Computed values

## Na4Al2Sc2Te5Se3 [Cm]
DFT-PBEsol results
ΔE_mix vs. P2/m Na₂AlScTe₄ and P2/m Na₂AlScSe₄: 20.39 meV atom⁻¹